According to DFT-r2SCAN, Ta₄Hf₂C₃As₃ [C2/c, #15] has a density of states at the Fermi level with spin-orbit coupling of 0.23 per eV per atom.
At the DFT-r2SCAN level, Pd4Pt5Zn4 [I4/m] shows a density of states at the Fermi level with spin-orbit coupling of 0.49 per eV per atom.
At the DFT-r2SCAN level, ordered SrSn₀.₅Si₀.₅ [Amm2, #38] shows a density of states at the Fermi level with spin-orbit coupling of 0.32 per eV per atom.
At the DFT-r2SCAN level, InNbTaC [P-6m2, #187] shows a density of states at the Fermi level with spin-orbit coupling of 0.42 per eV per atom.
According to DFT-r2SCAN, Ca3Pd3Sn [Cmcm] has a density of states at the Fermi level with spin-orbit coupling of 0.51 per eV per atom.
According to DFT-r2SCAN, Ga₁₂PtSc₄ [Im-3m, #229] has a density of states at the Fermi level with spin-orbit coupling of 0.19 per eV per atom.
According to DFT-r2SCAN, BaLaAu2 [P4/mmm] has a density of states at the Fermi level with spin-orbit coupling of 0.88 per eV per atom.
At the DFT-r2SCAN level, Sc₃AsTe₂ [C2/m, #12] shows a density of states at the Fermi level with spin-orbit coupling of 0.58 per eV per atom.